| compound | space group | system | functional | remark | result |
|---|---|---|---|---|---|
| diamond cubic Si | Fd-3m | H–vacancy complex (H_i–V_Si), charge 0, spin 1/2, about Cs symmetry, nucleus: Si with 3 Si at 2.34 Å, with the most spin | DD-PBE0 on HSE06 geometries | - | spin-up minus spin-down electron count in the atom's Voronoi cell 0.474 electrons |
| an O vacancy in amorphous In-Ga-Zn oxide (In:Ga:Zn = 10:1:1) | - | 177-atom sample no. 5 | HISS + transition-state theory with r2SCAN prefactors | a learned potential made the glass; not checked against measurements | Arrhenius Ea of defect diffusivity D, charge +2, 100–400 °C 1.36 eV; common logarithm of the pre-exponential diffusion constant D₀ in cm² s⁻¹, charge state +2, 100 to 400 °C -1.4 |
| tetragonal PbTiO3 | - | Ti-site Fe (Fe_Ti) | DFT-HSE06 | this charge state isn't settled | shortest Fe–O separation, defect charge -1 1.81 Å; off-center distance of the Fe dopant, charge state -1 0.10 Å; shortest Fe–O separation, defect charge -2 1.90 Å; off-center distance of the Fe dopant, charge state -2 0.20 Å; shortest Fe–O separation, defect charge -4 1.91 Å; off-center distance of the Fe dopant, charge state -4 0.23 Å |
| an isolated pair of neutral N and Ge atoms | - | lowest electronic state found | scalar-relativistic r2SCAN | - | highest occupied orbital eigenvalue εH at 0.4 Å -2.40 eV; highest occupied orbital eigenvalue εH at 0.45 Å -2.33 eV; highest occupied orbital eigenvalue εH at 0.5 Å -2.23 eV; highest occupied orbital eigenvalue εH at 0.6 Å -2.10 eV; highest occupied orbital eigenvalue εH at 0.7 Å -1.70 eV; highest occupied orbital eigenvalue εH at 0.8 Å -2.24 eV |
| GaP(001)-(2×2), H-covered | - | reaction Zn(CH3)2(g) + H* → ZnCH3* + CH4(g) (exchange with a surface group; the molecule's C atom bonds to the surface group's H atom, and the rest of the molecule stays on the surface) at a surface P atom, one H per dimer, 1.18 nm² cell | transition-state theory on ωB97M-V//r2SCAN+rVV10 | not checked against measurements | log₁₀ of the rate of crossing the barrier from the gas, per free site, in s⁻¹, at p = 1 Torr and T = 400 °C -4.2; log₁₀ of the rate of crossing the barrier from the gas, per free site, in s⁻¹, at p = 1 Torr and T = 550 °C -3.1; log₁₀ of the rate of crossing the barrier from the gas, per free site, in s⁻¹, at p = 1 Torr and T = 700 °C -2.2; log10[k(400 °C)/s⁻¹], starting from the adsorbed state 3.1; log10[k(550 °C)/s⁻¹], starting from the adsorbed state 4.8; log10[k(700 °C)/s⁻¹], starting from the adsorbed state 6.0 |
| a-InGaZnO (In:Ga:Zn = 5:1:6) | - | O atom (bonded to 3 In and 1 Zn; 3.64 Å from the defect) at interstitial H (charge +1; as a hydroxyl; nearest metals Zn at 2.5 Å, In at 2.6 Å, In at 2.7 Å, In at 3.1 Å and Ga at 3.2 Å) | DFT-r2SCAN | not checked against measurements; a learned potential made the glass; without the cell's charged background, about 0.2 eV higher per unit of positive charge; with the core hole its sign may differ | initial-state O 1s binding energy relative to the average for oxygen in the defect-free film 0.30 eV; initial-state O 1s core-level binding energy shift relative to the same atom in the defect-free structure -0.03 eV |
| aqueous [Ni(C5H7O2)(H2O)4]⁺ | - | octahedral, triplet, ligand bound by 2 carbonyl O; ligand, in any protonation state: acetylacetonate | ωB97M-V/SMD//B3LYP-D4 with no outer waters | - | Wiberg bond order from Ni to the ligand's carbonyl O 0.22; lowest Wiberg index between nickel and an aqua ligand 0.14; Ni–H₂O Wiberg bond order (highest value) 0.15 |
| gas-phase Ga(C2H5)3 + AlCl3 ligand-exchange product complex before dissociation into Ga(C2H5)2Cl and Al(C2H5)Cl2 | - | spin-zero state | PW6B95-D3(BJ)//ωB97X-D3(BJ) | not checked against measurements | H(298 K) − ΣH(free reactants, 298 K) -152.6 kJ/mol |
| gas-phase dissociative electron attachment e⁻ + AcOMe → CH3OCO + CH3⁻ | - | parent molecule: methyl acetate | CCSD(T)//ωB97X-D3(BJ) | not checked against measurements | thermochemical onset at 0 K 3.96 eV |
| hafnium-alloyed rutile TiO2 containing 1 Hf in place of Ti per 8 formula units | - | (110) film clamped to the lattice of IrO2, space group Imm2 | r2SCAN+rVV10 | not checked against measurements; functionals give different space groups; for one orientation of the dopants | O weight at the valence band maximum (VBM) 1; Ti weight at the conduction band minimum (CBM) 0.93; O weight at the conduction band minimum (CBM) 0.06 |
| wurtzite ZnO | - | H–N complex (H_i–N_O), charge +1, spin 1/2, about Cs symmetry, nucleus: O with 4 Zn at 1.96 to 1.98 Å, 3.22 Å from the atom with the most spin, mean of 2 alike | DFT-HSE06 | - | smallest-magnitude principal value of the ¹⁷O hyperfine tensor -0.57 MHz; principal component of A(¹⁷O) with the second-largest magnitude -0.60 MHz; largest-magnitude principal value of the ¹⁷O hyperfine tensor -11.8 MHz; core-polarization contribution to the ¹⁷O isotropic hyperfine coupling constant 3.06 MHz |
| 4H-SiC(0001), with one H on each top Si atom | - | reaction Si-H* + HfCl4 → Si-HfCl3* + HCl (ligand exchange on a hydrogen-ended surface), 0.98 nm² cell | r2SCAN+rVV10 | not checked against measurements; on the hexagonally stacked one of this polytype's two terraces | Ea (relative to the adsorbed state) 2.82 eV; ΔETS with reactants at infinite separation as reference 2.51 eV; reverse activation energy from the adsorbed products 0.48 eV; effective energy barrier including the desorption step (largest climb from any state to any later state) 2.82 eV |
| Hf | P6_3/mmc | O at a vacancy trap site, O at a site neighboring 5 Hf | DFT-r2SCAN | - | closest O-Hf contact 2.18 Å; separation between O and the nearest non-vacant Hf site of the ideal lattice 2.15 Å; d(O–nearest vacant Hf site) 2.3 Å |
| ferroelectric LiTaO3 | - | Li-site Ga (Ga_Li) | r2SCAN with HSE06 band edges | the host's gap is unsure | transition level ε(0/2+) measured from the VBM 5.03 eV; transition level ε(0/2+) measured down from the CBM 0.41 eV |
| β-Si3N4(0001) with 6.0 × 10¹⁴ cm⁻² OH and 6.0 × 10¹⁴ cm⁻² NH | - | reaction O-H* + Mo(cht)(CO)3 → O-Mo(CO)3(cht·H)* (Mo(cht)(CO)3 = tricarbonyl(cycloheptatriene)molybdenum), simulation cell cross-section 1.50 nm² | r2SCAN+rVV10 | the slab has a lower form | net Bader charge of the reacting O atom at the TS -1.46 e; net Bader charge of the reacting H atom at the TS 0.43 e; net Bader charge of the reacting Mo atom at the TS 1.48 e; net Bader charge of the reacting C atom at the TS -0.15 e |
| the reaction MoI4* + H* → MoI3* + HI* on Si-terminated Mo3Si(110) | - | - | optB88-vdW//rev-vdW-DF2 | the same calculation in rev-vdW-DF2 missed its lab check; the barrier may be too low, as DFT didn't follow the whole path | reaction barrier referenced to the separately adsorbed reactants 1.46 eV |
| amorphous InGaZnO4 | - | O atom (bonded to 1 In, 1 Ga and 1 Zn; 3.25 Å from the defect) at an O vacancy (charge 0; the missing O was bonded to 1 In and 2 Zn; nearest metals Zn at 1.9 Å, In at 1.9 Å, Zn at 2.3 Å, Ga at 2.8 Å and Ga at 3.0 Å) | DFT-r2SCAN | such values missed their lab check; a learned potential made the glass | ¹⁷O NMR quadrupolar coupling parameter C_Q 5.22 MHz; electric-field-gradient (EFG) asymmetry η 0.52 |
| CF2 adsorbed on α-cristobalite SiO2(101) with 2.4 OSiMe3 and 2.4 OH per nm² | - | coverage 0.61 per nm², intact | r2SCAN+rVV10 | one of several forms of this termination; at best metastable, as a reacted form is lower in r2SCAN+rVV10 | minimum non-bonding separation of adsorbate C from surface H 2.05 Å; largest Δr(C–F) upon adsorption -0.015 Å |
| wurtzite AlN | - | N-site H (H_N), defects of charge +2 at 1×10²⁰ cm⁻³, no scattering by free electrons or holes, mean over crystal directions | HSE06 (partly with r2SCAN force constants) + T-matrix and Boltzmann transport | the same calculation in r2SCAN missed its lab check on dopants that give free carriers; the defect's scattering is probably a little low | reduction in lattice thermal conductivity at 300 K 52 %; thermal resistivity increment ΔW (300 K) 3.2 m K/kW |
| loss of one H atom from adsorbed CH3CH(CH3)OH to the Rh(111) surface, leaving CH3C(CH3)OH* and H*, at a CO precoverage of 9.9 per nm² | - | cell cross-section 1.01 nm^2 | optB88-vdW//rev-vdW-DF2 | the same calculation in rev-vdW-DF2 missed its lab check on clean surfaces' barriers; the barrier may be too low, as DFT didn't follow the whole path; any barrier to entering the layer is left out | apparent activation barrier, referenced to the gas-phase reactant -0.02 eV |
| the reaction NH2* → NH* + H* on N-terminated ε-TaN(10-11) | - | - | harmonic transition-state theory on r2SCAN+rVV10//rev-vdW-DF2 | the same calculation in rev-vdW-DF2 missed its lab check on barriers | log10 of the forward rate constant in s⁻¹ at 200 °C 3.9; log10 of the forward rate constant in s⁻¹ at 300 °C 5.5; log10 of the forward rate constant in s⁻¹ at 400 °C 6.7; log10 of the reverse rate constant in s⁻¹ at 300 °C, per site at unit coverages -1.4 |
| bare C54-TiSi2(001) | - | reaction HfI4 → HfI3* + I*, 1.57 nm² cell | RPBE//r2SCAN+rVV10 | not checked against measurements; other bonds change too; the slab has a lower form | final-state energy with products adsorbed, relative to reactants at infinite separation -2.39 eV |
| SiCl2 adsorbed on the Ni(111) surface | - | - | rev-vdW-DF2 | this method missed its lab check on binding energies | harmonic Gibbs free energy of adsorption at 10 Pa and 200 °C -1.58 eV; harmonic Gibbs free energy of adsorption at 10 Pa and 300 °C -1.33 eV; harmonic Gibbs free energy of adsorption at 10 Pa and 400 °C -1.08 eV |
| the gas-phase dissociative ionization e⁻ + Me2C=CH2 → CH3C(CH)CH3⁺ (rearranged) + H + 2 e⁻ | - | parent molecule: isobutene | PBE0-D3(BJ)//ωB97X-D3(BJ) | - | thermochemical onset at 0 K 11.69 eV |
| gas-phase dissociative ionization e⁻ + GeH2(NMe2) → GeH(NMe2)⁺ + H + 2 e⁻ | - | - | r2SCAN-D4//ωB97X-D3(BJ) | not checked against measurements | thermochemical onset at 0 K 10.00 eV |
| the reaction AlCl* + H* → Al* + HCl* on Al-terminated θ-CuAl2(001) | - | - | RPBE//rev-vdW-DF2 | this method puts whole depositions too far uphill | reaction energy with each species adsorbed separately 1.00 eV |
| the gas-phase reaction BH2OCH(CH2N(CH3)2)(CH3) → CH3N(CH3)CH2CHCH2 + BH2OH | - | - | optB88-vdW//PBE0-D3(BJ) | not checked against measurements | ΔrH(298 K) 106.1 kJ/mol |
| hydroxylated monoclinic HfO2(-111) surface (2.3 terminal OH/nm², 2.3 bridging OH/nm²) | - | surface Hf atom (bonded to 6 O, and to Br of the adsorbate; 1.6 Å below the adsorbate-free surface's top heavy atom; one of 3 alike) beside intact adsorbed HfBr4, surface coverage 0.76 nm⁻² | r2SCAN+rVV10 | at best metastable, as a reacted form is lower; a bond of the surface opens | smallest bond length d(Hf–O) 2.05 Å; d_max(Hf–O) 2.27 Å; Hf–Br(ads) bond length 2.74 Å |
| interstitial C near the interface of SiO2 on the polar faces of 4H-SiC | - | 2.4 Å into the 4H-SiC from interface 2, the C face, (000-1), of 4H-SiC against SiO2, bonded to 2 C at charge +2, bonded to 2 C + 2 Si at charge -2 | DFT-r2SCAN | one site in one model; shallow levels aren't counted | equilibrium charge state for EF = E_VBM of 4H-SiC 2 e; thermodynamically stable charge state with the Fermi level at the 4H-SiC CBM -1 e |
| clean platinum (111) surface | - | reaction Hf(NMe2)4 → C8H23HfN4* + H* (by C-H scission; Hf(NMe2)4 = tetrakis(dimethylamido)hafnium), simulation cell cross-section 1.07 nm² | r2SCAN+rVV10 | its electronic state is in doubt | net Bader charge of the reacting C atom at the TS 0.57 e; net Bader charge of the reacting H atom at the TS -0.01 e |
| reaction cyclo[CCHCHCHCH]* → cyclo[CCCHCHCH]* + H* on Al-terminated γ-TiAl(110) | - | - | rev-vdW-DF2 | - | length of the breaking C-H bond in the transition state 1.51 Å; rigid-slab imaginary frequency at the first-order saddle point, given as a positive number 860 1/cm; Bader charge on the adsorbate in the transition state (net) -2.79 e; E_ZPE(TS) − E_ZPE(IS) -0.12 eV |
| ligand redistribution HfF4(g) + AlH3(g) → HfHF3(g) + AlH2F(g) | - | - | ωB97X-D3(BJ) | - | r(Hf–H) for the bond formed in the first product 1.85 Å; MBO(Hf–H) for the new bond in the first product 0.97; Hf Hirshfeld charge (first product) 0.96 e; newly formed Al–F bond distance in product 2 1.66 Å; Mayer bond index for the Al-F bond formed in the second product 1.08; q_Hirshfeld(Al) in product 2 0.61 e |